According to MACE-MPA-0 (machine-learned potential), Sc3Ru2Fe [P4/mmm] has an elastic constant C44 of 39.18 GPa, a maximum phonon frequency at Γ (simulation cell) of 246.5 cm⁻¹, a Poisson's ratio (Hill) of 0.308, a longitudinal acoustic velocity (polycrystalline average) of 5.292 km/s, a S-wave velocity of the polycrystalline material of 2.788 km/s and a Debye temperature derived from elastic moduli of 364.9 K.
According to HSE06 hybrid DFT, La2Pd4Sb2AsP [P-4m2] (superlattice period 1 + 1) has an E_form of -1.13 eV/atom.
According to MS2, delafossite CuAlO2 [R-3m] has an E_form of -2.22 eV/atom.
According to DFT (PBEsol), AlB2-type TaB2 [P6/mmm] has an elastic constant C33 of 488.0 GPa, an elastic constant C44 of 231.7 GPa, a Poisson's ratio (Hill) of 0.224, a longitudinal acoustic velocity (polycrystalline average) of 6.988 km/s, a S-wave velocity of the polycrystalline material of 4.166 km/s and a Debye temperature derived from elastic moduli of 659.4 K. When it is measured, the Debye temperature is 452 K (calorimetric, low-temperature heat capacity).
At the DFT (PBEsol) level, A15 Ta3Ge [Pm-3n] shows a DOS within ~0.4 eV of E_F of 0.957 states/eV per atom.
At the DFT (PBEsol) level, MnCu4ZnAl2 [P4/mmm] shows a mean atomic volume of 12.5 Å³ per atom.
At the PET-OMat-S (machine-learned potential) level, LaCoGe2Si [I4mm] shows a mean atomic volume of 18.3 Å³ per atom.
At the r2SCAN meta-GGA level, Cd2In2BiSbSe2 [Pm] (superlattice period 2 + 2) shows an E_form of -0.41 eV/atom.
At the DFT (PBEsol) level, RuSn2 [I4/mcm] shows an E_form of -0.19 eV/atom.
At the B3PW91 level, K2ZrTiO6 [P2/m] (2 + 2 superlattice) shows a calculated energy band gap of 3.40 eV.
At the HSE06 hybrid DFT level, HfZrAl3 [Cc] (2 + 2 superlattice) (remark: doubtful: it includes the strain energy of another functional's geometry) shows an E_form of -0.55 eV/atom.
According to r2SCAN meta-GGA, TaCoNiAl [R-3m] (superlattice period 2 + 2) has a net magnetic moment μ of 0.34 μ_B/atom.